{"formula": "AgSbS", "sg": "No. 62", "xc": "HSE", "volume [Å3/atom]": 27.5}
{"formula": "Ni2Fe", "sg": "No. 139", "xc": "EAM (force field)", "volume [Å3/atom]": 10.5}
{"formula": "Al2Nb3C", "sg": "No. 213", "xc": "r²SCAN+rVV10", "volume [Å3/atom]": 14.8}
{"formula": "Cu3La3Mg3As5P", "sg": "No. 157", "xc": "HSE", "volume [Å3/atom]": 22.1}
{"formula": "Ti4RhAg", "sg": "P4/mmm", "xc": "GGA-PBEsol", "volume [Å3/atom]": 15.8}
{"formula": "Al3InRh4", "sg": "No. 123", "xc": "r²SCAN", "volume [Å3/atom]": 14.1}
{"formula": "WTaGe", "sg": "No. 189", "xc": "GGA-PBEsol", "volume [Å3/atom]": 15.7}
{"formula": "Zn4Cu4Li", "sg": "No. 139", "xc": "r²SCAN", "volume [Å3/atom]": 12.5}